PBEsol gives Li2TaNbO6 (R-3) (at 9 GPa) (remark: doubtful) a reciprocal of the direction-averaged inverse hole effective mass of 1.553 m₀. PBE gives Li2Be2GeS (P4mm) (remark: without LO-TO splitting) a top zone-centre optical mode of 525 cm^-1. PBEsol predicts that NaLaZn2Cd2P4 (Pm) (+2% uniaxial strain along [010]) has a mean atomic volume of 21.0 A^3/atom. TPSS predicts that LaScY2O6 (P3m1) has a calculated E_g^dir of 3.960 eV. r²SCAN predicts that Ge3C (C2/m) has a mean atomic volume of 16.8 A^3/atom. PET-OMat-S (machine-learned potential) predicts that Li4VH4 (I4/m) (remark: not the ground state; doubtful: it relaxed to a cell whose proportions differ from the given one's by over 8%) has a Voigt–Reuss–Hill shear modulus of 15.75 GPa, an aggregate Young's modulus Y (VRH) of 41.45 GPa, an elastic stiffness coefficient c11 of 46.29 GPa, an elastic stiffness coefficient c12 of 31.30 GPa, an elastic stiffness coefficient c13 of 31.16 GPa and an elastic stiffness coefficient c33 of 61.44 GPa. GFN1-xTB (tight binding) gives SnGeSi4 (Imm2) (+0.5% biaxial strain in the (001) plane) an E_strained − E_unstrained of 0.381 meV per atom and a direction-averaged in-plane stress σ_ip (positive for tension) of 0.511 GPa. MACE-MPA-0 (machine-learned potential) predicts that AuGaSeTe (P4/mmm) has a lowest zone-center optical phonon frequency (negative if imaginary) of 37.18 cm^-1. PBEsol gives CaCdC2O6 (R-3) (+0.5% biaxial strain in the (10-10) plane) a unit-cell parameter c of 16.57 Å, a theoretical density of 3.804 g/cc, an average distance from each atom to its closest neighbor of 1.500 Å, a d_min(Ca–first shell) of 2.344 Å, a longest Ca–neighbour distance in the first coordination sphere of 2.350 Å and an out-of-plane strain normal to (10-10) of -0.489 %. MACE-MPA-0 (machine-learned potential) predicts that cubic BTO has a bulk modulus K of 172 GPa. Experimentally, BaTiO3 (Pm-3m) has a bulk modulus of 200 GPa (cubic perovskite). WC predicts that simple cubic bismuth (remark: doubtful) has a Fermi-surface average of v_F of 16.48 10⁵ m/s. PBEsol gives Sr3Mn2O5Br2 (I4/mmm) a net spin moment of 0.67 μ_B/atom. SevenNet-0 (machine-learned potential) gives SnSrTi2O6 (Fm-3m) a lowest zone-center optical phonon frequency (negative if imaginary) of -191.8 cm^-1. SevenNet-l3i5 (machine-learned potential) gives MnCo4Ni3 (P-4m2) a lowest zone-center optical phonon frequency (negative if imaginary) of 129.3 cm^-1. PET-MAD-S 1.6 (machine-learned potential) predicts that PbSnF2I2 (P4mm) has a mean atomic volume of 26.5 A^3/atom. rev-vdW-DF2 gives Ga3N2Sb (P3m1) a mean atomic volume of 16.6 A^3/atom.